- ordered In$_{0.5}$Al$_{0.5}$O [P2$_{1}$3, No. 198]: a calculation of effective masses (r2SCAN on HSE06's structure, without spin-orbit coupling) splitting between the spin-up and spin-down valence band maxima 0.00 eV